According to LDA, YSiGeTaO₈ [I-4m2] has a hole effective mass m_h* harmonically averaged over directions of 2.445 m_e.
At the r²SCAN level, Zn₂ZrTi₃O₁₀ [Cm] shows a hole effective mass m_h* harmonically averaged over directions of 2.918 m_e.
According to r²SCAN, Mn₅BeTe₆ [Cm] (remark: not the ground state) has a hole effective mass m_h* harmonically averaged over directions of 0.272 m_e, an arithmetic mean of the Voigt and Reuss shear moduli of 15.14 GPa, an isotropic Young's modulus in the Voigt–Reuss–Hill (VRH) scheme of 40.78 GPa, a largest single-site spin moment (m_max) of 4.619 Bohr magnetons, an E_mix (ref. BeTe and MnTe, both F-43m) of 15.21 meV per atom and a ν_H of 0.347.
At the PBEsol+D3 level, barium pyroselenite [C2/c] shows a hole effective mass m_h* harmonically averaged over directions of 1.394 m_e.
According to PBEsol+D3(BJ), a sheet of SiP [R3m] (2 layers) has a hole effective mass m_h* harmonically averaged over directions of 5.582 m_e.
At the AM05+U level, Au₃VSe₄ [P-43m] shows a hole effective mass m_h* harmonically averaged over directions of 0.386 m_e.
At the TM level, Li₂PbS₂Se [Cmc2₁] shows a hole effective mass m_h* harmonically averaged over directions of 0.740 m_e.
At the PBEsol level, BeZn₃SeTe₃ [Cm] shows a hole effective mass m_h* harmonically averaged over directions of 0.294 m_e, an arithmetic mean of the Voigt and Reuss shear moduli of 27.33 GPa, an isotropic Young's modulus in the Voigt–Reuss–Hill (VRH) scheme of 70.35 GPa, a ν_H of 0.287 and a longitudinal sound speed in the polycrystalline material of 4.062 km s⁻¹.
At the r²SCAN level, Cs2KMoBr3Cl3 [Fmm2] (remark: doubtful) shows a hole effective mass m_h* harmonically averaged over directions of 3.259 m_e.
At the LDA level, an ultrathin sheet of Ga₂TeS [P-3m1] (2 layers) shows a hole effective mass m_h* harmonically averaged over directions of 0.161 m_e.
At the LDA level, Li3Al2GaO6 [Cm] (remark: doubtful) shows a hole effective mass m_h* harmonically averaged over directions of 1.415 m_e.
At the HLE17 level, a sheet of Bi2Te3 [R3m] (1 layer) (remark: doubtful) shows a hole effective mass m_h* harmonically averaged over directions of 0.696 m_e.